the gas-phase reaction Sr(NH2)2 → Sr(NH2) + NH2 was studied in a collision-limit estimate on r2SCAN-D4//PBE0-D3(BJ) (remark: not checked against measurements), where its log10 k∞ (s⁻¹), upper bound, 200 °C equals -15.1, its log10 k∞ (s⁻¹), upper bound, 300 °C equals -9.6 and its log10 k∞ (s⁻¹), upper bound, 400 °C equals -5.7.

Within DD-PBE0 on HSE06 geometries, a substitutional C impurity at the O site (CO) in β-Ga2O3 (space group No. 12) (charge +1, spin 1/2, on the O site with 3 Ga at a mean 1.87 Å, about Cs symmetry, nucleus: O with 4 Ga at 1.83 to 2.10 Å, 2.72 Å from the atom with the most spin, mean of 2 alike) (remark: this charge is never the stable one) is found to have an isotropic part of the ¹⁷O hyperfine tensor of -13.6 MHz, an anisotropic ¹⁷O hyperfine coupling constant b (A∥ = a + 2b) of -7.49 MHz, a ¹⁷O quadrupolar coupling constant CQ of -2.57 MHz and an atomic spin population (Voronoi partitioning) of 0.042 electrons.

Within DD-RSH-CAM, a substitutional Sb impurity at the Si site (SbSi) in α-Si3N4 (on the 6c site with 4 N neighbours at a mean 1.74 Å) (remark: this method missed its lab check) is found to have an E(+1/−1) - E_VBM of 3.96 eV and an E_CBM - E(+1/−1) of 3.29 eV.

Within scalar-relativistic MP2, an isolated system of one neutral aluminum atom and one neutral palladium atom (lowest electronic state found, relative to the separate atoms) (remark: not checked against measurements) is found to have an interaction potential at an internuclear distance of 0.2 Å of 10788.6 eV, an interaction potential at an internuclear distance of 0.25 Å of 6615.2 eV, an interaction potential at an internuclear distance of 0.3 Å of 4348.7 eV, an interaction potential at an internuclear distance of 0.35 Å of 3029.6 eV, an interaction potential at an internuclear distance of 0.4 Å of 2163.4 eV and an interaction potential at an internuclear distance of 0.45 Å of 1551.3 eV.

AlCl3 on the bare copper (111) surface (coverage 1.14 per nm², intact) was studied in r2SCAN+rVV10, where its min. d(Al–Cu), adsorbate Al to surface Cu equals 2.46 Å, its min. d(Cl–Cu), adsorbate Cl to surface Cu equals 2.52 Å and its largest Δr(Al–Cl) upon adsorption equals 0.132 Å.

Within DFT (r2SCAN), an interstitial Mg atom (Mg_i) in hexagonal GaN (charge +2) is found to have a minimum principal value of the onsite force-constant tensor Φii of the magnesium atom of 12.3 eV/Å², an intermediate principal on-site spring constant k_mid of magnesium of 18.2 eV/Å² and a Mg self-force constant along the stiffest principal axis of 18.2 eV/Å².

Within DFT-PBEsol, P21/c Hf0.5Zr0.5O2 co-doped with 6.25% Y and 6.25% Gd on the cation sublattice, charge-compensated by vacancies on 3.12% of O sites (stress-free, one quasi-random Hf14Zr14Y2Gd2O62 cell) (remark: not checked against measurements) is found to have a mean electronic dielectric constant of 4.97.

Within LAK on r2SCAN geometries, an O atom (bonded to 3 Zn at 1.89 to 1.93 Å) in amorphous indium-zinc oxide (1:3 In:Zn) (defect-free, quenched sample 3) (remark: such values missed their lab check; a learned potential made the glass) is found to have an oxygen-17 quadrupolar coupling C_Q of 3.48 MHz.

A surface Si atom (bonded to 3 O, and to Cl of the adsorbate; 1.5 Å below the adsorbate-free surface's top heavy atom) beside reacted SiCl4 (split into Cl3Si (on O) and Cl (on Si)) on dried amorphous SiO2, with strained, exposed Si and 1.4 free OH per nm² (coverage 0.69 per nm²) was studied in HSE06 ΔSCF on r2SCAN+rVV10 geometries (remark: its lab check passed, but had no case like this; one small patch, and a learned potential made the glass; the surface is metastable, as it has a lower form; other products may be lower), where its Si 2p3/2 binding energy (referenced to the vacuum level of the adsorbate-free surface, calibrated to one measured line) equals 109.18 eV and its Si 2p3/2 relative binding energy (substrate line set to zero) equals 0.33 eV.

SiH3SiH2 on Si-terminated CoSi2(111) with 5.4 preadsorbed SiCl per nm² (1.12 nm² cell) was studied in optB88-vdW//rev-vdW-DF2 (remark: the same calculation in rev-vdW-DF2 missed its lab check on clean surfaces; a bond is so stretched that an adsorbate may be little more than its pieces), where its adsorption energy penalty vs. the clean surface (positive = weaker binding) equals 0.25 eV.

A free-standing (110) nanofilm (thickness 1.12 nm) of Mo (space group No. 229) (5 atomic layers) was studied in PBEsol on rescaled r2SCAN geometries (remark: not checked against measurements), where its formation energy per atom relative to the parent bulk crystal at 0 K equals 0.543 eV atom⁻¹ and its excess energy normalized by the nominal surface area at 0 K equals 3.14 J m⁻².

Within DFT (r2SCAN), an In atom (bonded to 6 O; 2.78 Å from the defect) at interstitial H (charge -1; as H on metal; nearest metals Zn at 1.7 Å, Zn at 1.7 Å, Ga at 2.2 Å, In at 2.8 Å and In at 3.0 Å) in am-InGaZnO4 (remark: not checked against measurements; a learned potential made the glass; usually not the lowest form at this charge; without the cell's charged background, about 0.2 eV higher per unit of positive charge; with the core hole its sign may differ) is found to have an initial-state In 1s core-level binding energy shift relative to the In average in the defect-free film of -0.26 eV and a defect-induced initial-state shift in the In 1s binding energy of the same atom of 0.02 eV.

A substitutional Si impurity at the B site (SiB) in c-BAs (with the pure elements as reservoirs) was studied in r2SCAN with HSE06 band edges (remark: not checked against measurements), where its defect formation energy at mid-gap equals 1.69 eV and its stable charge state q at midgap EF equals 1 e.

In_ad on free-standing ML h-BN was studied in dielectric-dependent range-separated hybrid r2SCAN (remark: the electrons may not be bound; the conduction band edge is a weakly bound state; such values missed their lab check), where its E_CBM - E(0/−1) equals 0.92 eV.

the Σ37 (743)[-111] symmetric tilt grain boundary in bcc Ta was studied in DFT (r2SCAN) (remark: not checked against measurements), where its work of separation of the perfect crystal along the grain boundary planes equals 5.78 J m⁻².

Within r2SCAN on r2SCAN+rVV10 geometries, 2H-MoS2 (space group P63/mmc) with Nb replacing 2% of the Mo atoms (3.7×10²⁰ cm⁻³) (bulk layered crystal, periodic array of neutral dopants, at the undoped r2SCAN+rVV10 lattice, no spin-orbit coupling) (remark: not checked against measurements) is found to have a distance of EF below the VB edge (undoped host, equal number of holes, jellium countercharge) of 0.240 eV.